Computed values

According to r2SCAN+rVV10, a freestanding (101)-oriented ZrO2 thin film 8 cation layers thick, cut from the ferroelectric orthorhombic Pca2_1 phase (polar c axis, Cl⁻ adsorption on the positive face and H⁺ adsorption on the negative face, 1 of each per 37 Å² surface cell) (remark: not checked against measurements) has a mean bond length of Cl bound to 1 cation (at the polarization's positive face) of 2.44 Å, a mean Bader charge of Cl bound to 1 cation (at the polarization's positive face) of -0.71 e, a ⟨d_M–O⟩ for μ_3-O at the positive polar surface of 2.16 Å and an average Bader charge of 3-fold coordinated O on the positive polar surface of -1.30 e.